Calculated properties

compound & space group & method & maximum local magnetic moment [Bohr magnetons] & magnetization [T] & energy gain of the FM state over the most stable alternative spin configuration [meV per magnetic atom] \\
\hline
FeSbO$_4$ & I4$_1$md, tetragonal & HSE06 & 4.04 & 0.00 & -94 \\
Nb$_4$Ta$_4$Mn$_4$MgO$_{24}$ & P1, triclinic & HSE06 & 4.24 & 0.00 & -4 \\